LiBF4 in Cmcm was studied in PBE0, where its computed least direct gap equals 11.87 eV and its density equals 2.43 g/cm³. When LiBF4 (orthorhombic) is measured, the density is 1.967 g/cm³.
LiLuMo2O8 in I-4m2 was studied in r2SCANh, where its computed least direct gap equals 4.67 eV, its density equals 5.16 g/cm³ and its energy above competing phases equals 49 meV/atom. As measured, LiLuMo2O8 (scheelite-type, I41/a) has a band gap of 3.58 eV.
Sr2FeO3Cl in P4/nmm was studied in DFT-r2SCAN, where its computed least direct gap equals 2.07 eV.
Within DFT-HSE06, PbTiGeO5 in Aem2 is found to have a computed least direct gap of 4.07 eV.
CaReO3 in P2_1/m was studied in DFT-r2SCAN, where its computed least direct gap equals 1.24 eV.
Within DFT-r2SCAN, LiSrN in P4_2/mmc is found to have a computed least direct gap of 1.23 eV.
Within DFT-HSE06, CsBaPoF in P4/nmm is found to have a computed least direct gap of 1.74 eV.
Within DFT-PBE, Cs2Si2S5 in P-43m is found to have a computed least direct gap of 3.19 eV.
Within r2SCAN+D4, HgI2 in Pa-3 is found to have a computed least direct gap of 2.34 eV. In experiments on HgI2 (tetragonal, P42/nmc), the band gap is 2.13 eV (298 K).
Ca3PtI4 in P-3m1 was studied in DFT-HSE06, where its computed least direct gap equals 2.32 eV.
Li2PdCl4 in Cmce was studied in DFT-HSE06, where its computed least direct gap equals 3.16 eV, its density equals 3.01 g/cm³ and its energy above competing phases equals 29 meV/atom.
Cs2HgGePo4 in I-42m was studied in r2SCAN+rVV10, where its computed least direct gap equals 0.76 eV.
Within r2SCAN+U+rVV10, MnGeF7 in P21 is found to have a computed least direct gap of 1.07 eV.
AgBr in C2/m was studied in DFT-HSE06, where its computed least direct gap equals 2.61 eV, its density equals 5.28 g/cm³ and its energy above competing phases equals 48 meV/atom. In experiments on AgBr (face centered cubic, Fm-3m), the density is 6.47 g/cm³. In experiments on AgBr (phase not stated), the smallest direct gap is 4.44 eV (4.2 K, exciton peak plus binding energy, optical absorption).
PbSe2 in I4/mcm was studied in DFT-HSE06, where its computed least direct gap equals 0.73 eV.
Within DFT-HSE06, CsSiO2(OH) in Cc is found to have a computed least direct gap of 6.54 eV.